At the HSEsol level, Ca2MgPt2 (Immm, No. 71) shows a calculated band gap of 0.0 eV.

According to PBEsol, a (11-20) slab of Ni2SnSb (P-6m2, No. 187) (t_film = 7.8 Å) has a calculated band gap of 0.0 eV.

According to HISS, a nanosheet of In2ZrI6 (R-3, No. 148) (1-layer) has a calculated band gap of 2.2 eV.

At the PBEsol level, SrRhSn (P4/nmm, No. 129) shows a calculated band gap of 0.0 eV.